Calculated properties

Task: estimate the HSE06 + Boltzmann transport with a constant relaxation time result for Ti3Pt5 (Ibam) (r2SCAN cell and atomic positions, with b > c > a) (remark: the same calculation in r2SCAN missed its lab check on Hall coefficients for a constant mean free path).
Answer: low-field Hall coefficient R_0 for H ∥ a at T = 295 K 1.65 ×10⁻¹⁰ m³/C, low-field ordinary Hall constant at 295 K for a field applied along the b direction (positive if hole-like) 1.72 ×10⁻¹⁰ m³/C, low-field ordinary Hall coefficient R_H at 295 K for B ∥ c 5.49 ×10⁻¹⁰ m³/C and orientationally averaged weak-field ordinary Hall coefficient at 295 K 2.95 ×10⁻¹⁰ m³/C

Task: estimate the LAK + Boltzmann transport with a constant relaxation time result for YNiGa (Pnma) (DFT-r2SCAN optimised structure, b_0 < a_0 < c_0) (remark: the same calculation in r2SCAN missed its lab check on Hall coefficients for a constant mean free path; a component's sign depends on the scattering that is assumed).
Answer: low-field Hall coefficient R_0 for H ∥ a at T = 295 K -0.375 ×10⁻¹⁰ m³/C, low-field ordinary Hall constant at 295 K for a field applied along the b direction (positive if hole-like) -6.06 ×10⁻¹⁰ m³/C, low-field ordinary Hall coefficient R_H at 295 K for B ∥ c 0.628 ×10⁻¹⁰ m³/C and orientationally averaged weak-field ordinary Hall coefficient at 295 K -1.93 ×10⁻¹⁰ m³/C

Task: estimate the r²SCAN + Boltzmann transport with a constant relaxation time result for B27 TiSi (r2SCAN-relaxed structure, b < c < a) (remark: this method missed its lab check on Hall coefficients for a constant mean free path; a component's sign depends on the scattering that is assumed).
Answer: low-field Hall coefficient R_0 for H ∥ a at T = 295 K -11.3 ×10⁻¹⁰ m³/C, low-field ordinary Hall constant at 295 K for a field applied along the b direction (positive if hole-like) -25.7 ×10⁻¹⁰ m³/C, low-field ordinary Hall coefficient R_H at 295 K for B ∥ c -2.88 ×10⁻¹⁰ m³/C and orientationally averaged weak-field ordinary Hall coefficient at 295 K -13.3 ×10⁻¹⁰ m³/C

Q: What does r²SCAN + spin-orbit coupling + Boltzmann transport with a constant mean free path give for PdH (Fm-3m) (r2SCAN structure) (remark: the same calculation in r2SCAN missed its lab check; the lattice has imaginary phonons at 295 K in one or more functionals)?
A: The ordinary R_H (295 K, B → 0) is -0.252 ×10⁻¹⁰ m³/C.

Q: What does r²SCAN + spin-orbit coupling + Boltzmann transport with a constant mean free path give for rock-salt LuBi (Fm-3m) (r2SCAN structure) (remark: the same calculation in r2SCAN missed its lab check; without dispersion, so weakly bound layers or chains may lie too far apart; the mean Hall coefficient's sign depends on the scattering that is assumed)?
A: The ordinary R_H (295 K, B → 0) is -11.9 ×10⁻¹⁰ m³/C.

Q: What does PBEsol + Boltzmann transport with a constant relaxation time give for L12 TaRh3 (after r2SCAN structural relaxation) (remark: the same calculation in r2SCAN missed its lab check on Hall coefficients for a constant mean free path)?
A: The ordinary R_H (295 K, B → 0) is 2.65 ×10⁻¹⁰ m³/C.

Q: What does HSE06 + Boltzmann transport with a constant mean free path give for W2B (I4/mcm) (r2SCAN structure) (remark: the same calculation in r2SCAN missed its lab check; the lattice has imaginary phonons at 295 K in one or more functionals)?
A: The low-field Hall coefficient R_0 for H ∥ a at T = 295 K is -2.84 ×10⁻¹⁰ m³/C, the low-field ordinary Hall coefficient R_H at 295 K for B ∥ c is -0.437 ×10⁻¹⁰ m³/C and the orientationally averaged weak-field ordinary Hall coefficient at 295 K is -2.04 ×10⁻¹⁰ m³/C.

Task: estimate the r²SCAN + spin-orbit coupling + Boltzmann transport with a constant relaxation time result for Lu3Ge4 (Cmcm) (relaxed using the r2SCAN functional, a the shortest axis and c the longest) (remark: the same calculation in r2SCAN missed its lab check on Hall coefficients for a constant mean free path).
Answer: low-field Hall coefficient R_0 for H ∥ a at T = 295 K 5.52 ×10⁻¹⁰ m³/C, low-field ordinary Hall constant at 295 K for a field applied along the b direction (positive if hole-like) 10.4 ×10⁻¹⁰ m³/C, low-field ordinary Hall coefficient R_H at 295 K for B ∥ c 8.49 ×10⁻¹⁰ m³/C and orientationally averaged weak-field ordinary Hall coefficient at 295 K 8.15 ×10⁻¹⁰ m³/C

Q: What does PBEsol + Boltzmann transport with a constant relaxation time give for BaNi2Si2 (Cmcm) (DFT-r2SCAN optimised structure, b_0 < a_0 < c_0) (remark: the same calculation in r2SCAN missed its lab check on Hall coefficients for a constant mean free path; the mean Hall coefficient's sign depends on the scattering that is assumed)?
A: The low-field Hall coefficient R_0 for H ∥ a at T = 295 K is 0.217 ×10⁻¹⁰ m³/C, the low-field ordinary Hall constant at 295 K for a field applied along the b direction (positive if hole-like) is 6.08 ×10⁻¹⁰ m³/C, the low-field ordinary Hall coefficient R_H at 295 K for B ∥ c is -4.36 ×10⁻¹⁰ m³/C and the orientationally averaged weak-field ordinary Hall coefficient at 295 K is 0.648 ×10⁻¹⁰ m³/C.

Q: What does PBEsol + Boltzmann transport with a constant mean free path give for Zr2Au (I4/mmm) (after r2SCAN structural relaxation) (remark: the same calculation in r2SCAN missed its lab check; the lattice has imaginary phonons at 295 K in one or more functionals)?
A: The low-field Hall coefficient R_0 for H ∥ a at T = 295 K is 1.60 ×10⁻¹⁰ m³/C, the low-field ordinary Hall coefficient R_H at 295 K for B ∥ c is -1.06 ×10⁻¹⁰ m³/C and the orientationally averaged weak-field ordinary Hall coefficient at 295 K is 0.713 ×10⁻¹⁰ m³/C.

Task: estimate the HSE06 + Boltzmann transport with a constant mean free path result for LaAuIn (P-62m) (after r2SCAN structural relaxation) (remark: the same calculation in r2SCAN missed its lab check; so anisotropic that a polycrystal's value can lie far from the mean).
Answer: low-field Hall coefficient R_0 for H ∥ a at T = 295 K 4.08 ×10⁻¹⁰ m³/C, low-field ordinary Hall coefficient R_H at 295 K for B ∥ c 14.8 ×10⁻¹⁰ m³/C and orientationally averaged weak-field ordinary Hall coefficient at 295 K 7.63 ×10⁻¹⁰ m³/C

Q: What does PBEsol + Boltzmann transport with a constant mean free path give for KB6 (Pm-3m) (after r2SCAN structural relaxation) (remark: the same calculation in r2SCAN missed its lab check)?
A: The ordinary R_H (295 K, B → 0) is 3.80 ×10⁻¹⁰ m³/C.

Q: What does r²SCAN + Boltzmann transport with a constant relaxation time give for YSn2 (Cmcm) (r2SCAN structure, axes c < a < b) (remark: this method missed its lab check on Hall coefficients for a constant mean free path; the mean Hall coefficient's sign depends on the scattering that is assumed)?
A: The low-field Hall coefficient R_0 for H ∥ a at T = 295 K is -1.01 ×10⁻¹⁰ m³/C, the low-field ordinary Hall constant at 295 K for a field applied along the b direction (positive if hole-like) is -0.895 ×10⁻¹⁰ m³/C, the low-field ordinary Hall coefficient R_H at 295 K for B ∥ c is -0.984 ×10⁻¹⁰ m³/C and the orientationally averaged weak-field ordinary Hall coefficient at 295 K is -0.964 ×10⁻¹⁰ m³/C.

Q: What does HSE06 + Boltzmann transport with a constant mean free path give for MgZn2-type Li2Ca (after r2SCAN structural relaxation) (remark: the same calculation in r2SCAN missed its lab check; a component's sign depends on the scattering that is assumed)?
A: The low-field Hall coefficient R_0 for H ∥ a at T = 295 K is -0.333 ×10⁻¹⁰ m³/C, the low-field ordinary Hall coefficient R_H at 295 K for B ∥ c is -1.73 ×10⁻¹⁰ m³/C and the orientationally averaged weak-field ordinary Hall coefficient at 295 K is -0.798 ×10⁻¹⁰ m³/C.

Q: What does r²SCAN + Boltzmann transport with a constant relaxation time give for Li2AgPb (F-43m) (after r2SCAN structural relaxation) (remark: this method missed its lab check on Hall coefficients for a constant mean free path)?
A: The ordinary R_H (295 K, B → 0) is 2.44 ×10⁻¹⁰ m³/C.

Q: What does HSE06 + Boltzmann transport with a constant mean free path give for La4C2Cl5 (Immm) (r2SCAN structure, axes a < b < c) (remark: the same calculation in r2SCAN missed its lab check; without dispersion, so weakly bound layers or chains may lie too far apart; a component's sign depends on the scattering that is assumed; may not be converged; so anisotropic that a polycrystal's value can lie far from the mean; numerically unsure, as it hardly conducts in one direction)?
A: The low-field Hall coefficient R_0 for H ∥ a at T = 295 K is 41.3 ×10⁻¹⁰ m³/C, the low-field ordinary Hall constant at 295 K for a field applied along the b direction (positive if hole-like) is -34.9 ×10⁻¹⁰ m³/C, the low-field ordinary Hall coefficient R_H at 295 K for B ∥ c is -13.2 ×10⁻¹⁰ m³/C and the orientationally averaged weak-field ordinary Hall coefficient at 295 K is -2.25 ×10⁻¹⁰ m³/C.